Computed values

crystal  functional  remark  result
bond-breaking step that turns adsorbed AlFI3 into adsorbed AlFI2 plus iodine adatom on Al/Ir-terminated IrAl(110)  harmonic transition-state theory on r2SCAN+rVV10//rev-vdW-DF2  the same calculation in rev-vdW-DF2 missed its lab check on barriers; the saddle has no imaginary mode on a rigid slab; the barrier may be too low, as DFT didn't follow the whole path  lg(k_rev/s⁻¹) at 300 °C, site-normalised, unit coverages 7.3
the reaction CH2NH* → CHNH* + H* on Si-terminated TaSi2(10-12)  harmonic transition-state theory on optB88-vdW//rev-vdW-DF2  the same calculation in rev-vdW-DF2 missed its lab check on barriers  lg(k_rev/s⁻¹) at 300 °C, site-normalised, unit coverages 6.6; log10 of the probability of reaction per surface impingement from the gas at 300 °C 0.0